Calculated properties

| crystal | space group | system | functional | result |
|---|---|---|---|---|
| hexagonal LuTaN2 | P63/mmc | - | SevenNet-0 (machine-learned potential) | atomic volume 11.7 Å³/atom |
| cubic InSnSb | F-43m | - | HISS+SOC | wavenumber of the lowest-lying optical phonon at the Brillouin zone centre (negative if imaginary) 71.90 cm-1 |
| tetragonal ordered Mg0.75Zn0.25Se | I-42m | - | SevenNet-0 (machine-learned potential) | atomic volume 26.1 Å³/atom |
| rhombohedral Sc2SbAsO6 | R3m | under biaxial strain of +1.6% in the (10-10) plane | DSH | calculated energy band gap 6.22 eV |